Calculated properties

Calculations on Zn2Sn2Sb3P [C2] with r²SCAN + spin-orbit coupling (remark: The undoped crystal's own electrons and holes change the coefficient by 10 μV/K or more up to 10¹⁹ per cm³ at 600 K and up to 10¹⁹ at 900 K, and the second set's often at heavier doping and lower temperature too. Those values, of which some even have their sign reversed, hang on the gap, and on giving electrons and holes the same relaxation time. r2SCAN usually makes a gap too narrow. HSE06 gives these bands a gap of 0.55 eV) yield a smallest principal value of intrinsic σ/τ at 300 K of 0.0082 ×10¹⁸ per Ω m s, a smallest principal value of intrinsic σ/τ at 600 K of 0.23 ×10¹⁸ per Ω m s and a smallest principal value of intrinsic σ/τ at 900 K of 0.98 ×10¹⁸ per Ω m s. With r²SCAN + spin-orbit coupling, we obtain for AuTe₂I [Pmma] (remark: The undoped crystal's own electrons and holes change the coefficient by 10 μV/K or more up to 10²⁰ per cm³ at 300 K, up to 10²⁰ at 600 K and up to 10²⁰ at 900 K, and the second set's often at heavier doping and lower temperature too. Those values hang on the overlap, and on giving electrons and holes the same relaxation time. r2SCAN can close a real gap. HSE06 gives these bands no gap) a relaxation-time-normalized electrical conductivity of the undoped crystal parallel to the a axis at 300 K of 7.3 ×10¹⁸ per Ω m s, a relaxation-time-normalized electrical conductivity of the undoped crystal parallel to the a axis at 600 K of 6.8 ×10¹⁸ per Ω m s, a relaxation-time-normalized electrical conductivity of the undoped crystal parallel to the a axis at 900 K of 7.1 ×10¹⁸ per Ω m s, an undoped electrical conductivity over relaxation time along the b axis at 300 K of 47 ×10¹⁸ per Ω m s, an undoped electrical conductivity over relaxation time along the b axis at 600 K of 51 ×10¹⁸ per Ω m s and an undoped electrical conductivity over relaxation time along the b axis at 900 K of 57 ×10¹⁸ per Ω m s. Calculations on the copper rhodium sulfide CuRhS₂ [R3̄m] with r²SCAN + spin-orbit coupling (remark: The undoped crystal's own electrons and holes change the coefficient by 10 μV/K or more up to 10¹⁸ per cm³ at 600 K and up to 10¹⁹ at 900 K, and the second set's often at heavier doping and lower temperature too. Those values, of which some even have their sign reversed, hang on the gap, and on giving electrons and holes the same relaxation time. r2SCAN usually makes a gap too narrow. HSE06 gives these bands a gap of 1.65 eV) yield an intrinsic conductivity per unit relaxation time (σ/τ) at T = 600 K of 0.0055 ×10¹⁸ per Ω m s and an intrinsic conductivity per unit relaxation time (σ/τ) at T = 900 K of 0.16 ×10¹⁸ per Ω m s. Calculations on the lithium yttrium selenide LiYSe₂ [R3̄m] with r²SCAN + spin-orbit coupling yield an intrinsic conductivity per unit relaxation time (σ/τ) at T = 900 K of 8.3e-05 ×10¹⁸ per Ω m s. With r²SCAN + spin-orbit coupling, we obtain for the aluminum germanide Al₆Ge₅ [R3̄c] (remark: The undoped crystal's own electrons and holes change the coefficient by 10 μV/K or more up to 10¹⁸ per cm³ at 600 K and up to 10¹⁹ at 900 K, and the second set's often at heavier doping and lower temperature too. Those values, of which some even have their sign reversed, hang on the gap, and on giving electrons and holes the same relaxation time. r2SCAN usually makes a gap too narrow. HSE06 gives these bands a gap of 0.78 eV) an intrinsic conductivity per unit relaxation time (σ/τ) at T = 300 K of 2.1e-05 ×10¹⁸ per Ω m s, an intrinsic conductivity per unit relaxation time (σ/τ) at T = 600 K of 0.028 ×10¹⁸ per Ω m s and an intrinsic conductivity per unit relaxation time (σ/τ) at T = 900 K of 0.40 ×10¹⁸ per Ω m s. With HSE06 + spin-orbit coupling, we obtain for the gallium aluminum antimonide GaAl₂Sb₃ [Cc] a σ/τ in the direction of maximum conductivity at zero doping and T = 900 K of 0.0032 ×10¹⁸ per Ω m s, an undoped electrical conductivity over relaxation time along the second principal axis at 900 K of 0.0029 ×10¹⁸ per Ω m s and a smallest principal value of intrinsic σ/τ at 900 K of 0.0028 ×10¹⁸ per Ω m s. Calculations on the lithium barium antimonide Li₄Ba₃Sb₄ [Immm] with r²SCAN + spin-orbit coupling (remark: The undoped crystal's own electrons and holes change the coefficient by 10 μV/K or more up to 10²⁰ per cm³ at 300 K, up to 10²⁰ at 600 K and up to 10²⁰ at 900 K, and the second set's often at heavier doping and lower temperature too. Those values, of which some even have their sign reversed, hang on the overlap, and on giving electrons and holes the same relaxation time. r2SCAN can close a real gap. HSE06 gives these bands a gap of 0.02 eV) yield a relaxation-time-normalized electrical conductivity of the undoped crystal parallel to the a axis at 300 K of 9.1 ×10¹⁸ per Ω m s, a relaxation-time-normalized electrical conductivity of the undoped crystal parallel to the a axis at 600 K of 13 ×10¹⁸ per Ω m s, a relaxation-time-normalized electrical conductivity of the undoped crystal parallel to the a axis at 900 K of 17 ×10¹⁸ per Ω m s, an undoped electrical conductivity over relaxation time along the b axis at 300 K of 21 ×10¹⁸ per Ω m s, an undoped electrical conductivity over relaxation time along the b axis at 600 K of 29 ×10¹⁸ per Ω m s and an undoped electrical conductivity over relaxation time along the b axis at 900 K of 37 ×10¹⁸ per Ω m s. Calculations on Tl2PbZrSe4 [C2/c] with r²SCAN + spin-orbit coupling (remark: The undoped crystal's own electrons and holes change the coefficient by 10 μV/K or more up to 10¹⁸ per cm³ at 900 K, and the second set's often at heavier doping and lower temperature too. Those values hang on the gap, and on giving electrons and holes the same relaxation time. r2SCAN usually makes a gap too narrow. HSE06 gives these bands a gap of 0.82 eV) yield an intrinsic conductivity per unit relaxation time (σ/τ) at T = 300 K of 3.9e-06 ×10¹⁸ per Ω m s, an intrinsic conductivity per unit relaxation time (σ/τ) at T = 600 K of 0.0052 ×10¹⁸ per Ω m s and an intrinsic conductivity per unit relaxation time (σ/τ) at T = 900 K of 0.075 ×10¹⁸ per Ω m s. Calculations on Sr6N2Te3 [I4/mmm] with HSE06 + spin-orbit coupling yield an intrinsic conductivity per unit relaxation time (σ/τ) at T = 900 K of 0.00048 ×10¹⁸ per Ω m s. With r²SCAN + spin-orbit coupling, we obtain for the Cs-Pt compound Cs₂Pt [P6₃/mmc] (remark: The undoped crystal's own electrons and holes change the coefficient by 10 μV/K or more up to 10¹⁸ per cm³ at 900 K, and the second set's often at heavier doping and lower temperature too. Those values hang on the gap, and on giving electrons and holes the same relaxation time. HSE06 gives these bands a gap of 2.17 eV; The holes are so heavy that they may hop rather than move in bands, which the calculation assumes) an intrinsic conductivity per unit relaxation time (σ/τ) at T = 900 K of 0.0037 ×10¹⁸ per Ω m s. With HSE06 + spin-orbit coupling, we obtain for BiInTe3 [P21/m] a smallest principal value of intrinsic σ/τ at 300 K of 0.0028 ×10¹⁸ per Ω m s, a smallest principal value of intrinsic σ/τ at 600 K of 0.058 ×10¹⁸ per Ω m s and a smallest principal value of intrinsic σ/τ at 900 K of 0.16 ×10¹⁸ per Ω m s. Calculations on the barium rhodium germanide BaRh₂Ge₂ [I4/mmm] with r²SCAN + spin-orbit coupling (remark: The undoped crystal's own electrons and holes change the coefficient by 10 μV/K or more up to 10²¹ per cm³ at 300 K, up to 10²¹ at 600 K and up to 10²¹ at 900 K, and the second set's often at heavier doping and lower temperature too. Those values, of which some even have their sign reversed, hang on the overlap, and on giving electrons and holes the same relaxation time. HSE06 gives these bands no gap) yield an intrinsic conductivity per unit relaxation time (σ/τ) at T = 300 K of 200 ×10¹⁸ per Ω m s, an intrinsic conductivity per unit relaxation time (σ/τ) at T = 600 K of 210 ×10¹⁸ per Ω m s and an intrinsic conductivity per unit relaxation time (σ/τ) at T = 900 K of 210 ×10¹⁸ per Ω m s. With HSE06 + spin-orbit coupling, we obtain for ordered Sr₁.₂₅Ca₀.₇₅Si [Pm] an intrinsic conductivity per unit relaxation time (σ/τ) at T = 600 K of 0.0021 ×10¹⁸ per Ω m s and an intrinsic conductivity per unit relaxation time (σ/τ) at T = 900 K of 0.055 ×10¹⁸ per Ω m s. With HSE06 + spin-orbit coupling, we obtain for the magnesium gold oxide MgAuO₂ [Cmmm] an intrinsic conductivity per unit relaxation time (σ/τ) at T = 300 K of 0.0045 ×10¹⁸ per Ω m s, an intrinsic conductivity per unit relaxation time (σ/τ) at T = 600 K of 0.41 ×10¹⁸ per Ω m s and an intrinsic conductivity per unit relaxation time (σ/τ) at T = 900 K of 2.1 ×10¹⁸ per Ω m s. With r²SCAN + spin-orbit coupling, we obtain for the bismuth selenide Bi₂Se₃ [C2/m] (remark: The undoped crystal's own electrons and holes change the coefficient by 10 μV/K or more up to 10¹⁹ per cm³ at 600 K and up to 10²⁰ at 900 K, and the second set's often at heavier doping and lower temperature too. Those values, of which some even have their sign reversed, hang on the gap, and on giving electrons and holes the same relaxation time. r2SCAN usually makes a gap too narrow. HSE06 gives these bands a gap of 0.57 eV) a σ/τ in the direction of maximum conductivity at zero doping and T = 300 K of 0.0018 ×10¹⁸ per Ω m s, a σ/τ in the direction of maximum conductivity at zero doping and T = 600 K of 0.23 ×10¹⁸ per Ω m s, a σ/τ in the direction of maximum conductivity at zero doping and T = 900 K of 1.4 ×10¹⁸ per Ω m s, an undoped electrical conductivity over relaxation time along the second principal axis at 300 K of 0.0017 ×10¹⁸ per Ω m s, an undoped electrical conductivity over relaxation time along the second principal axis at 600 K of 0.20 ×10¹⁸ per Ω m s and an undoped electrical conductivity over relaxation time along the second principal axis at 900 K of 1.2 ×10¹⁸ per Ω m s. Calculations on the indium sulfide InS [P6₃/mmc] with r²SCAN + spin-orbit coupling yield an intrinsic conductivity per unit relaxation time (σ/τ) at T = 900 K of 0.0017 ×10¹⁸ per Ω m s.